DFT results

PBEsol ΔSCF on r2SCAN+rVV10 geometries gives a C atom (bonded to H and 2 N; one of 2 alike) of intact adsorbed 1,2,4-triazole on amorphous Al2O3 with a surface OH density of 7.2 nm⁻² (coverage 0.90 × 10¹⁴ cm⁻²) (remark: not checked against measurements; one small patch, and a learned potential made the glass; the surface is metastable, as it has a lower form; less sure, as electrons probably drifted into a level that the hole pulls down) a core-level C 1s binding-energy shift (relative to C bonded to H and 2 N in gaseous triazole, a mean over 2 such atoms) of -0.45 eV.
PBEsol ΔSCF on r2SCAN+rVV10 geometries gives a C atom (bonded to H and 2 C, and to Mo of the surface; C-C 1.43 to 1.45 Å, C-surface Mo 2.58 Å; one of 2 alike) of intact adsorbed benzotriazole on clean Mo(110) (coverage 0.89 × 10¹⁴ cm⁻²) (remark: not checked against measurements) a core-level C 1s binding-energy shift (relative to C bonded to H and 2 C in gaseous benzotriazole, a mean over 2 such atoms, after adding the adsorbate-free surface's work function) of -1.19 eV.
r2SCAN ΔSCF on r2SCAN+rVV10 geometries predicts that a C atom (in C3H8N; bonded to 3 H and N) of the adsorbed product of the step Hf(NEtMe)4 → Hf(NEtMe)3* + NEtMe* on clean m-HfO2(-111) (coverage 0.76 × 10¹⁴ cm⁻²) (remark: not checked against measurements; the product may have lower forms) has a C 1s core-level shift (CLS) vs. C bonded to 3 H and N in gas-phase TEMAH, averaged over 4 such atoms of -0.69 eV, a C 1s ΔEi, initial-state part, relative to C bonded to 3 H and N in gaseous Hf(NEtMe)4, averaged over 4 such atoms of 0.35 eV and a ΔBE_final(C 1s) vs. gas-phase TEMAHf, C with 3 H and N neighbours, mean over 4 such atoms of -1.04 eV.
HSE06 ΔSCF gives a C atom (bonded to 4 Si at 1.81 to 1.87 Å; 2.8 Å from the defect's centre; 1.5 Å into the 4H-SiC from the interface at the Si face (0001) of 4H-SiC) at interstitial H (charge -1; 0.7 Å into the amorphous SiO2 from the interface at the Si face (0001) of 4H-SiC) in a stack of nitrided SiO2 layer on the basal faces of 4H-SiC (remark: atoms' shifts narrowly missed their lab check; one small model of the interface) a C 1s core-level shift relative to the same atom in the defect-free structure of 0.33 eV.
PBEsol ΔSCF on r2SCAN geometries predicts that magnesium replacing silicon neighboring oxygen in an interstitial position (Mg(Si)–O(i)) in 4H-CSi (4H polytype, charge -2, on the Si site with 4 C at 1.88 to 1.89 Å and the C site with 4 Si at 1.88 to 1.90 Å, atom: C with 1 O at 1.42 Å, 2 Si at 1.76 Å and 1 Mg at 2.18 Å, 1.4 Å from the defect) (remark: such values missed their lab check) has a ΔEB(C 1s) relative to the same site in the perfect lattice of -1.02 eV and a C 1s XPS chemical shift vs. the mean of all carbon sites in the defect-free crystal of -1.05 eV.
r2SCAN ΔSCF on r2SCAN+rVV10 geometries predicts that a C atom (in a molecule with no bond to the surface; bonded to H, 2 C and Co; one of 5 alike) of intact adsorbed CoCp(CO)2 on (101) face of alpha-cristobalite SiO2 carrying 4.9 hydroxyls per square nanometre as single silanols (coverage 0.61 × 10¹⁴ cm⁻²) (remark: not checked against measurements) has a core-level C 1s binding-energy shift (relative to C bonded to H, 2 C and Co in gaseous CoCp(CO)2) of 0.05 eV and an initial-state part of the C 1s shift (relative to C bonded to H, 2 C and Co in gaseous CoCp(CO)2) of 0.71 eV.
r2SCAN ΔSCF on r2SCAN+rVV10 geometries gives a C atom (bonded to 2 H, C and Ga; C-C 1.53 Å, C-Ga 1.99 Å) of intact adsorbed GaEt3 on clean m-ZrO2(-111) (coverage 0.75 × 10¹⁴ cm⁻²) (remark: not checked against measurements) a ΔBE(C 1s) relative to C bonded to 2 H, C and Ga in gaseous GaEt3 of -1.28 eV, a C 1s CLS initial-state part vs C with 2 H, C and Ga neighbours in gaseous TEGa of -0.26 eV and a final-state (screening) part of the C 1s shift (relative to C bonded to 2 H, C and Ga in gaseous GaEt3) of -1.02 eV.
r2SCAN ΔSCF on r2SCAN+rVV10 geometries predicts that a C atom (bonded to 3 H and N; one of 4 alike) of intact adsorbed SiMe2(NMe2)2 on clean Ru(0001) (coverage 0.99 × 10¹⁴ cm⁻²) (remark: not checked against measurements) has a work-function-corrected C 1s BE shift (adsorbate-free surface Φ added) relative to C bonded to 3 H and N in gas-phase Me2Si(NMe2)2 of -0.21 eV.
PBEsol ΔSCF on r2SCAN+rVV10 geometries predicts that a C atom (bonded to O and 2 C, and to W of the surface; one of 2 alike) of intact adsorbed hexafluoroacetylacetone (enol) on clean W(110) (coverage 0.88 × 10¹⁴ cm⁻²) (remark: not checked against measurements) has a core-level C 1s binding-energy shift (relative to C bonded to O and 2 C in gaseous Hhfac, a mean over 2 such atoms, after adding the adsorbate-free surface's work function) of -3.67 eV.